Calculated properties

WLi2F6 (space group No. 136) / r²SCAN+U / cell volume per atom: 11.1 Å³/atom